DFT results

ωB97M-V/SMD//B3LYP-D4 predicts that aqueous Si–Si hydrolysis of the silicon model cluster Si(SiH₃)₂(OH)–SiH₃ (3 additional explicit water molecules, pure water, associative mechanism) (remark: this method missed its lab check; the change with temperature is unreliable) has an effective activation Gibbs energy at 80 °C (maximum rise above the lowest preceding minimum, reactants included) of 114.1 kJ mol⁻¹, a log10 of the per-bond transition state theory rate in s⁻¹ at 80 °C in pure H2O of -4.0, an effective activation Gibbs energy at 160 °C (maximum rise above the lowest preceding minimum, reactants included) of 127.5 kJ mol⁻¹ and a log10 of the per-bond transition state theory rate in s⁻¹ at 160 °C in pure H2O of -2.4. r2SCAN on r2SCAN+rVV10 geometries gives a surface O atom (bonded to 2 Si; 2.3 Å below the surface's top heavy atom; one of 4 alike) of low-cristobalite SiO₂(101) covered with OCH₃ at an areal density of 4.9 nm⁻² a net Bader charge of the oxygen atom in the ground state of -1.61 e and a final-state partial charge on O from Bader analysis, including the charge of the core hole of -0.89 e.